First-principles data

We ran HSE06 on Au2SnBi2 intermetallic (P21/m, no. 11) (remark: doubtful: it includes the strain energy of another functional's geometry) and found that its ΔHf is 0.0 eV atom⁻¹.

We ran r2SCAN on Ti2TaNbSe8 (titanium tantalum niobium selenide) (Cm, no. 8) (remark: doubtful: it includes the strain energy of another functional's geometry) and found that its ΔHf is -0.9 eV atom⁻¹.

We ran optB88-vdW on Fe2Ni7 intermetallic (P-31m, no. 162) (remark: doubtful: it includes the strain energy of another functional's geometry) and found that its ΔHf is 0.0 eV atom⁻¹.

When YCuSTe (P21/c) is calculated with PET-MAD-S 1.6+D3(BJ) (machine-learned potential), the ΔHf is -1.4 eV atom⁻¹.